Calculated properties

According to HSE12, Y4As3N (space group Pm-3m) (remark: doubtful: the cell and its end members may not have kept one structure) has a formation energy referenced to the Fm-3m phases of YN and YAs of 333.0 meV per atom.